r2SCAN meta-GGA predicts that Cu3ScO6 (R-3m) has a magnetic moment per atom of 0.0 μB/atom. r2SCAN meta-GGA gives Ni₅Al₃ (Im3̄m, cubic) a V/N of 11 A^3/atom.